DFT results

wurtzite AlN alloyed with Mg and Hf at 16.7% and 16.7% of the cation sites, respectively, (0001) film at +3% biaxial strain, one quasi-random Al32Mg8Hf8N48 cell, uniform polarization reversal through the layered hexagonal structure by LDA (remark: the same calculation in r2SCAN+rVV10 missed its lab check; real films switch at far lower fields) -> intrinsic coercive field from the maximum slope of the switching path, forward 7.9 MV/cm, intrinsic coercive field for backward switching, from the steepest slope of the energy path 7.3 MV/cm
a-Ga-Zn-O (cation ratio Ga:Zn = 1:1), O atom (bonded to 1 Ga and 2 Zn; 3.43 Å from the defect) at interstitial H (charge +1; as a hydroxyl; nearest metals Zn at 2.3 Å, Ga at 2.6 Å, Ga at 2.6 Å, Zn at 2.6 Å and Zn at 2.7 Å) by HSE06 on r2SCAN geometries (remark: such values missed their lab check; a learned potential made the glass) -> NQCC C_Q for ¹⁷O 6.03 MHz
a-In-Ga-O (cation ratio In:Ga = 1:2), Ga atom (bonded to 6 O; to 5 O without the defect; 3.01 Å from the defect) at an O vacancy holding one H (charge +1; as H on metal; the missing O was bonded to 1 In and 2 Ga; nearest metals Ga at 1.8 Å, Ga at 1.9 Å, In at 2.1 Å, Ga at 3.0 Å and Ga at 3.3 Å) by r2SCAN (remark: such values missed their lab check; a learned potential made the glass) -> quadrupole interaction constant C_Q of the ⁷¹Ga nucleus 19.3 MHz, η (EFG) 0.48
GaN(10-10) with one OH on each top Ga and one H on each top N, recoil ejection of OH from the surface, kick along the outward normal to the group OH as a whole, which has 1 O-Ga bond to the surface and whose O lies 0.48 Å below the highest atom, 0.99 nm² cell at 0 K by RPBE on r2SCAN geometries (remark: not checked against measurements) -> frozen-geometry removal energy E_rem of neutral OH 4.53 eV
Si2N2O in Cmc21, Al on Si's site next to F on O's site, charge -1, spin 1/2, about C1 symmetry, nucleus: Si with 1 O at 1.63 Å and 3 N at 1.71 to 1.73 Å, 3.1 Å from the atom with the most spin by HSE06 (remark: this charge is never the stable one) -> N↑ − N↓ in the atom's Voronoi cell 0.015 electrons, s-projected spin magnetization within the atom's PAW sphere 0.004 electrons, site-projected net spin of p character (PAW sphere) 0.006 electrons, d contribution to the site's PAW-sphere spin magnetisation 0.003 electrons
wet-etch reaction in which aqueous NH2O⁻ breaks the Si-Si bond of silicon modeled as a SiH2(OH)-SiH3 cluster, 3 further explicit waters, etchant at 1 mol/L, associative path by ωB97M-V/SMD//B3LYP-D4 (remark: this method missed its lab check) -> overall free-energy barrier ΔG‡ (25 °C, largest climb from the reactants or any earlier minimum) 27.2 kJ/mol, base-10 logarithm of the per-bond Eyring rate in s⁻¹ at 25 °C and an etchant concentration of 1 mol L⁻¹ 8.0
copper diffusion along the Σ11 (113)[1-10] symmetric tilt grain boundary in face-centered cubic aluminum by PBEsol (remark: the same calculation in r2SCAN missed its lab check) -> energy penalty for substitutional occupancy by Cu relative to its most stable state there 0.00 eV, relative energy of the substitutional Cu–vacancy pair on Al sites, referenced to the most stable Cu state there 0.69 eV, relative energy of the Cu interstitial or interstitialcy, referenced to the most stable Cu state there 0.23 eV
the reaction CH3NC(CH3)O* → CH3C(O)NCH2* + H* on Co(0001) by rev-vdW-DF2 -> dTS(C-H), breaking bond 1.54 Å, transition-state imaginary-mode wavenumber with immobile slab atoms, sign dropped 987 1/cm, net Bader charge on the adsorbate in the activated complex -0.71 e, zero-point vibrational energy correction to the forward reaction barrier -0.17 eV
amorphous Ga2O3, O atom (bonded to 3 Ga; 2.41 Å from the defect) at an O vacancy with one H 2.6 Å away (charge -1; as H on metal; the missing O was bonded to 4 Ga; the metals nearest to the vacant site are Ga at 1.5 Å, Ga at 1.8 Å, Ga at 2.3 Å, Ga at 2.3 Å and Ga at 3.3 Å) by r2SCAN (remark: such values missed their lab check; a learned potential made the glass; metals trap two of the electrons) -> NQCC C_Q for ¹⁷O 5.63 MHz, η (EFG) 0.45
product-side complex on the gas-phase silylation pathway from MoCl4 + Si2Cl6 to Mo(SiCl3)Cl3 + SiCl4, triplet by ωB97X-D3(BJ) -> molybdenum–chlorine distance for the bond that the reaction cleaves 4.26 Å, Mo-Cl Mayer bond order (bond broken by the reaction) 0.00, length of the Si-Si bond cleaved in the reaction 5.41 Å, Mayer index for the Si–Si bond that undergoes scission 0.00, Mo–Si separation for the bond created by the reaction 2.43 Å, Mayer bond order of the Mo–Si bond formed in the reaction 1.02
the aqueous cleavage of the Si-O bond of SiF2-O in the ring SiF2O(SiH2O) (a cluster model of strained SiO2) by H3PO4, 3 further explicit waters, etchant at 1 mol/L, associative path by ωB97M-V/SMD//B3LYP-D4 (remark: this method missed its lab check) -> Gibbs free energy of the reactant complex relative to the separated reactants at 25 °C 22.3 kJ/mol, ΔG(INT1, adduct) at 25 °C relative to separated reactants -9.4 kJ/mol, TS2 free energy vs. free reactants (2 H transfers, 25 °C) -3.4 kJ/mol, Gibbs free energy change from the separated reactants to the second intermediate, an adduct, at 25 °C -25.2 kJ/mol, Gibbs free energy of TS3 (Si–O bond formation with H transfer) relative to the separated reactants at 25 °C 17.1 kJ/mol, ΔG(INT3, adduct) vs. separated reactants at 25 °C -17.0 kJ/mol
atomic Rh on a single HfS2 sheet (1T polytype, isolated adatom) by r2SCAN+rVV10 (remark: this method missed its lab check on barriers) -> lowest hopping diffusion barrier 0.839 eV
CuAu-I ordered In0.5Ga0.5As in P-4m2, Cr-on-Ga substitution, net spin 3 μB at charge 0 and 4 μB at charge -1 by DD-r2SCAN (remark: such barriers missed their lab check, and real ones can be far lower) -> electron capture barrier Eb (classical, CCD, initial charge state q = 0) 0.00 eV, Marcus barrier for electron capture in charge state 0 0.00 eV, ΔEb for h⁺ capture (Marcus), initial charge state -1 0.26 eV
wurtzite AlN in P63mc, Cr on Al's site, net spin 3 μB at charge 0 and 4 μB at charge -1 by DD-r2SCAN (remark: such values missed their lab check) -> Franck–Condon relaxation energy in charge state 0 after a vertical transition from charge state -1 0.86 eV, SHR in charge state 0, from the geometry of charge state -1 11, effective phonon energy at charge 0, 0/-1 configuration coordinate 72 meV, Franck–Condon relaxation energy in charge state -1 after a vertical transition from charge state 0 0.86 eV, SHR in charge state -1, from the geometry of charge state 0 12, effective phonon energy at charge -1, 0/-1 configuration coordinate 67 meV
CH3CO adsorbed on the Rh(111) surface precovered with 11.9 × 10^14 O atoms/cm², 1.01 nm² cell by rev-vdW-DF2 -> net charge of the adsorbed species by Bader analysis 0.11 e, work function shift upon adsorption -0.61 eV, harmonic ν_max of the adsorbate 3054 1/cm
OH-terminated amorphous InGaZnO4 (6.9 OH nm⁻²), band of the umbrella of CH3 bonded to Si (2 modes per cell) at the reacting site before the step O-H* + O-SiMe2(NMe2)* → (O)2SiMe2* + HNMe2 (earlier: SiMe2(NMe2)2 binds at O-H and loses NMe2 as HNMe2), 1.2 nm² cell by r2SCAN+rVV10 (remark: such values missed their lab check in r2SCAN+rVV10; one small patch, and a learned potential made the glass) -> intensity-weighted band centre (harmonic) 1267 1/cm, harmonic freq. (deuterated, H → D) 1014 1/cm
reactant complex of the gas-phase protolysis MoCp2Cl2 + N2H4 → Mo(NH2NH)Cp2Cl + HCl, singlet by r2SCAN-D4//ωB97X-D3(BJ) (remark: not checked against measurements) -> ΔH(298 K) relative to separated reactants -33.9 kJ/mol
bare ZnO(10-10) in the wurtzite structure, ordered monolayer of the thiol C11H24S (R-SH → RS* + H*, R = undecyl, H* on a surface anion), 4.47 molecules per nm², 3 per cell by optB88-vdW on rev-vdW-DF2 geometries (remark: not checked against measurements) -> ΔE_rxn per molecule (vs uncoated surface + gas, negative if favourable) -3.01 eV
Ge dangling bond (backed by two Ge and one Si) with added Cl near the interface of SiO2 on relaxed Si0.25Ge0.75(001), 0.5 Å into the Si0.25Ge0.75 from interface 2 by HISS (remark: one site in one model; the site was built around H, so may be tight; a lower structure may be missing; not checked against measurements) -> energy change upon passivation, with atoms supplied by or released as Cl2 molecules and the Fermi energy at the center of the Si0.25Ge0.75 bandgap (negative when exothermic) -1.86 eV, passivation energy E_pass (HCl in, 1/2 H2 out, negative = exothermic) at midgap Fermi level of Si0.25Ge0.75 -0.84 eV
the reaction AlFI* → AlI* + F* on Al-terminated D023-ZrAl3(110) by harmonic transition-state theory on rev-vdW-DF2 (remark: this method missed its lab check on barriers) -> log10 of the rate constant of the forward reaction in s⁻¹ at 200 °C 7.8, log10 of the rate constant of the forward reaction in s⁻¹ at 300 °C 8.7, log10 of the rate constant of the forward reaction in s⁻¹ at 400 °C 9.3, log10 of the reverse rate constant in s⁻¹ at 300 °C, per site at unit coverages 10.6
excess bromine atom in a-Ru50Ta50, mean over cells by r2SCAN (remark: not checked against measurements; a site's energy may be too low, if the glass itself settled; a most stable site has a host atom moved to another place, and a lower one may have been missed; the chain of hops may not join up in DFT; a learned potential made the glass) -> ZPE contribution to the diffusion activation energy 0.00 eV
α-aluminium oxide in R-3c, vacancy–vacancy defect pair (Va_O–Va_O), net spin 1 μB at charge +1 and 0 μB at charge 0 by HISS (remark: such values missed their lab check) -> classical (Franck-Condon) emission energy for radiative electron capture at charge +1 3.15 eV, E_opt (vertical), electron photoionization to the conduction band from charge 0 5.61 eV, photon energy of vertical emission on hole capture at charge 0, if radiative 3.83 eV, optical ionization energy (vertical) for hole detrapping from charge +1 6.30 eV
adsorbed SiH3SiHSiH3 on the silicon-terminated (10-12) surface of NbSi2 already bearing 7.8 CH3 per square nanometer, 1.53 nm² cell by optB88-vdW//rev-vdW-DF2 (remark: the same calculation in rev-vdW-DF2 missed its lab check on clean surfaces; the surface itself rearranges; the layer rearranges into a higher form than its reference, and a lower one may exist; an adsorbed state may be short-lived; may include a further rebuilding of the surface) -> ΔEf [SiH4(g)/H2(g) reference] 0.80 eV, shift in adsorption energy vs. the clean surface (positive if weaker) 2.05 eV
ordered Sc0.125Al0.875N in Cm, Nb-on-Sc substitution, an ordered alloy by DD-RSH-CAM (remark: less sure for a partly filled d or f shell) -> E(+/2+) - E_VBM 3.51 eV, E_CBM - E(+/2+) 2.50 eV, E(0/+) - E_VBM 4.27 eV, E_CBM - E(0/+) 1.74 eV, E(−/0) - E_VBM 5.68 eV, E_CBM - E(−/0) 0.32 eV
protonolysis reaction SiF4(g) + (CH3)3CNH2(g) → SiF3NHC(CH3)3(g) + HF(g) by transition-state theory with Eckart tunneling on ωB97M-V//ωB97X-D3(BJ) (remark: this method missed its lab check on rates) -> base-10 logarithm of the limiting high-pressure rate constant k∞ in cm³ molecule⁻¹ s⁻¹ at 100 °C -26.9, base-10 logarithm of the limiting high-pressure rate constant k∞ in cm³ molecule⁻¹ s⁻¹ at 200 °C -24.3, base-10 logarithm of the limiting high-pressure rate constant k∞ in cm³ molecule⁻¹ s⁻¹ at 300 °C -22.6, base-10 logarithm of the limiting high-pressure rate constant k∞ in cm³ molecule⁻¹ s⁻¹ at 400 °C -21.4
ordered In0.25Al0.75As in P-43m, interstitial Mo atom, an ordered alloy by r2SCAN with HSE06 band edges (remark: a lower state may be missing; less sure for a partly filled d or f shell) -> E(+/2+) - E_VBM 0.50 eV, E_CBM - E(+/2+) 1.65 eV, E(0/+) - E_VBM 1.06 eV, E_CBM - E(0/+) 1.09 eV
the reaction Si3H8* → SiH3SiHSiH3* + H* on Ru/Si-terminated CsCl-type RuSi(110) precovered with 14.4 Si per nm², 0.97 nm² cell by RPBE//rev-vdW-DF2 (remark: the surface itself rearranges; the reactant is unbound in this method, so this means little) -> forward barrier Ea,fwd, referenced to the adsorbed reactant 0.67 eV
HI adsorbed on Mo(110) precovered with 1.1 PhMe per nm², 1.75 nm² cell by r2SCAN+rVV10//rev-vdW-DF2 (remark: the same calculation in rev-vdW-DF2 missed its lab check on clean surfaces; an adsorbed state may be short-lived; the clean surface's cell may differ in width) -> shift in adsorption energy vs. the clean surface (positive if weaker) 0.08 eV
RuCl2(CO)2 + HI → RuHCl2I(CO)2 (gas phase, oxidative addition) by r2SCAN-D4//ωB97X-D3(BJ) (remark: the same calculation in ωB97M-V missed its lab check on activation energies; one step's saddle wasn't found in DFT) -> enthalpy of the singlet transition state for step 1 of 2 relative to the separated reactants at 298 K 81.2 kJ/mol
tetragonal strontium titanium oxide in I4/mcm, Au-on-Ti substitution, net spin 0 μB at charge +1 and 1 μB at charge 0 by DD-r2SCAN (remark: one charge is never the lowest (negative U); the carrier changes its orbital on the way; depends on the cell's size; may include a distortion of the host itself; such barriers missed their lab check, and real ones can be far lower) -> Marcus barrier for electron capture in charge state +1 0.01 eV, hole capture barrier Eb (classical, CCD, initial charge state q = 0) 0.14 eV, ΔEb for h⁺ capture (Marcus), initial charge state 0 0.10 eV
Si(SiH3)2(OH)-H + HF2⁻ + NH4⁺ (aq), Si-H bond cleavage (Si cluster), 3 further explicit waters, etchant at 1 mol/L, its parts already together, associative path by LC-ωPBE-D3(BJ)/SMD//B3LYP-D4 (remark: this method missed its lab check) -> Gibbs free energy of the reactant complex relative to the separated reactants at 25 °C 26.1 kJ/mol, Gibbs free energy of the first transition state (Si-F bond formation and 2 H transfers) relative to the separated reactants at 25 °C 60.9 kJ/mol, Gibbs energy of the addition intermediate at 25 °C measured from the isolated reactants 38.0 kJ/mol, ΔG_TS2 (Si-H breaking + H transfer, T = 25 °C, relative to the free reactants) 74.7 kJ/mol, ΔG of the product complex vs. separated reactants (25 °C) -55.5 kJ/mol
ordered Hf0.5Zr0.5O2 in Pc, Sc–Si defect pair (Sc_Hf–Si_Hf), polar orthorhombic phase, Hf and Zr in alternate (001) planes, charge -1, C1 symmetry, atom: the defect's Si, with 4 O as neighbours by r2SCAN (remark: the structure may be metastable in r2SCAN) -> ωE (stiffest axis, all other atoms clamped) 629 1/cm, single-atom vibrational frequency along the axis of intermediate stiffness with all other atoms frozen 595 1/cm, lowest vibrational wavenumber from the single-atom partial Hessian (all other atoms frozen) 503 1/cm